Simulation summary

Na2Si2O5 in the amorphous state, one H2 molecule, at one cell's bottleneck, in a ring of 2 Na, 4 Si and 6 O atoms, centred 2.25 Å from the nearest atom of the undisturbed glass, closest contact H to O 2.10 Å; transition-state theory on r2SCAN+rVV10 (remark: not checked against measurements; a learned potential made the glass; one of the path's saddles is unconfirmed, so the barrier may be too low; uncertain by an order of magnitude or more; a real film may be far more permeable); log10 permeability coefficient (mol m⁻¹ s⁻¹ Pa⁻¹) for that cell at 25 °C, dilute gas -21.7; log10 permeability coefficient (mol m⁻¹ s⁻¹ Pa⁻¹) for that cell at 200 °C, dilute gas -18.5; log10 permeability coefficient (mol m⁻¹ s⁻¹ Pa⁻¹) for that cell at 400 °C, dilute gas -16.9
LaAlO3 in the amorphous state, one N2 molecule, at one cell's bottleneck, in a ring of 5 Al and 5 O atoms, centred 1.68 Å from the nearest atom of the undisturbed glass, closest contact N to O 2.39 Å; transition-state theory on r2SCAN+rVV10 (remark: not checked against measurements; a learned potential made the glass; bonds of the glass change; uncertain by an order of magnitude or more; a real film may be far more permeable); log10 permeability coefficient (mol m⁻¹ s⁻¹ Pa⁻¹) for that cell at 25 °C, dilute gas -60.1; log10 permeability coefficient (mol m⁻¹ s⁻¹ Pa⁻¹) for that cell at 200 °C, dilute gas -43.7; log10 permeability coefficient (mol m⁻¹ s⁻¹ Pa⁻¹) for that cell at 400 °C, dilute gas -35.3
borosilicate glass (Si30B8O72 model, Si:B = 15:4), one NH3 molecule; transition-state theory on r2SCAN+rVV10 (remark: not checked against measurements; the glass is a bond-switching model; uncertain by an order of magnitude or more; a real film may be far more permeable; in some cells a lower path may be missing); lg P at 200 °C (permeability P in mol/(m·s·Pa), dilute permeant, median over 5 cells) -22.6; lg P at 400 °C (permeability P in mol/(m·s·Pa), dilute permeant, median over 5 cells) -20.5; lg P at 900 °C (permeability P in mol/(m·s·Pa), dilute permeant, median over 5 cells) -18.2
Ga2O3 in the amorphous state, one Ar atom; transition-state theory on r2SCAN+rVV10 (remark: not checked against measurements; a learned potential made the glass; uncertain by an order of magnitude or more; a real film may be far more permeable; in some cells a lower path may be missing, or the top is approximate, as no saddle converged, or one of the path's saddles is unconfirmed, so the barrier may be too low, or what the saddle joins is unconfirmed); lg P at 25 °C (permeability P in mol/(m·s·Pa), dilute permeant, median over 5 cells) -83.4; lg P at 200 °C (permeability P in mol/(m·s·Pa), dilute permeant, median over 5 cells) -57.9; lg P at 400 °C (permeability P in mol/(m·s·Pa), dilute permeant, median over 5 cells) -44.9
TiSi2O6 in the amorphous state, one triplet O2 molecule; transition-state theory on r2SCAN on r2SCAN+rVV10 geometries (remark: not checked against measurements; a learned potential made the glass; the search can miss sites where the gas takes an electron or reacts; uncertain by an order of magnitude or more; a real film may be far more permeable); lg P at 25 °C (permeability P in mol/(m·s·Pa), dilute permeant, median over 5 cells) -32.4; lg P at 200 °C (permeability P in mol/(m·s·Pa), dilute permeant, median over 5 cells) -26.2; lg P at 400 °C (permeability P in mol/(m·s·Pa), dilute permeant, median over 5 cells) -22.9; lg P at 900 °C (permeability P in mol/(m·s·Pa), dilute permeant, median over 5 cells) -19.5
InGaZnO4 in the amorphous state, one Kr atom, at one cell's bottleneck, in a ring of 3 Ga, 2 In, 1 Zn and 6 O atoms, centred 0.95 Å from the nearest atom of the undisturbed glass, closest contact Kr to Zn 2.45 Å; transition-state theory on r2SCAN+rVV10 (remark: not checked against measurements; a learned potential made the glass; bonds of the glass change; one of the path's saddles is unconfirmed, so the barrier may be too low; a lower path may be missing; uncertain by an order of magnitude or more; a real film may be far more permeable); log10 permeability coefficient (mol m⁻¹ s⁻¹ Pa⁻¹) for that cell at 25 °C, dilute gas -86.4; log10 permeability coefficient (mol m⁻¹ s⁻¹ Pa⁻¹) for that cell at 200 °C, dilute gas -59.7; log10 permeability coefficient (mol m⁻¹ s⁻¹ Pa⁻¹) for that cell at 400 °C, dilute gas -46.2